Simulation summary

Formula, System, Theory, Result
bare monoclinic HfO2(-111), "reaction AlMe3 → AlMe2* + Me* (dissociative adsorption), simulation box cross-sectional area: 1.31 nm2", r2SCAN+rVV10, product bond length r(Al–O) for the newly formed bond 1.87 Å; product bond length r(C–Hf) for the newly formed bond 2.25 Å
"hydroxyl-terminated α-Al2O3(0001), 15.3 bridging OH per nm²", "reaction O-H* + O-AlEt2* → (O)2AlEt* + C2H6 (later ligand exchange; following O-H* + AlEt3 → O-AlEt2* + C2H6; the grafted Al is bonded to one O and one OH of the surface), slab model with a 1.37 nm² lateral cell", r2SCAN+rVV10, product-state bond length of the newly formed Al–O bond 1.75 Å